Calculated properties

Lu$_2$ThS$_3$ [No. 164] by r²SCAN => E$_f$ -2.07 eV per atom
Li$_2$ZnGeO$_4$ [No. 7] by HSE => calculated VBM–CBM gap 5.09 eV
Sc$_2$Rh$_5$BeB$_2$ [No. 127] by r²SCAN => EFG V$_{zz}$ (Sc) -2.55 ×10²¹ V/m², EFG asymmetry parameter η at the Sc site 0.87, absolute value of eQV_zz/h at the scandium nucleus 13.6 MHz, highest nuclear quadrupole resonance frequency of scandium 2.67 MHz, EFG V$_{zz}$ (Be) 0.15 ×10²¹ V/m², EFG asymmetry parameter η at the Be site 0.00
Y$_2$IrAgGa$_4$ [No. 38] by r²SCAN => interband imaginary permittivity ε″ at 0.5 eV 38, interband imaginary permittivity ε″ at 0.75 eV 29, interband imaginary permittivity ε″ at 1 eV 26, interband imaginary permittivity ε″ at 1.25 eV 29, interband imaginary permittivity ε″ at 1.5 eV 24, interband imaginary permittivity ε″ at 2 eV 19
MgNbNiIr [F-43m] by r²SCAN => reflectance at a wavelength of 450 nm 52 %, reflectance at a wavelength of 550 nm 49 %, reflectance at a wavelength of 633 nm 54 %, reflectance at a wavelength of 650 nm 54 %
La$_6$PdTe$_5$ [No. 12] by r2SCAN+rVV10 => calculated E$_g$ (with SOC) 0.00 eV
C16H15ClN2O [P-1] by HSE => calculated VBM–CBM gap 2.45 eV
Au$_3$Sn$_2$Bi [No. 11] by r²SCAN => plasma energy ħω_p 6.32 eV, r.m.s. Fermi speed 9.20 ×10⁵ m/s, ρλ 12.0 ×10⁻¹⁶ Ω m², lowest plasma frequency ω$_p$ 5.86 eV, maximum plasma frequency 6.62 eV, resistivity–mean free path product along the best axis 10.9 ×10⁻¹⁶ Ω m²